Simulation summary

Formula  System  Functional  Remark  Solute binding energy relative to a substitutional site in bulk W, negative if bound [eV]
Si at the bcc W Σ19 (116)[1-10] symmetric tilt boundary  minimum-energy interstitial configuration, one solute per 0.62 nm²  DFT (r2SCAN)  this method missed its lab check  -1.80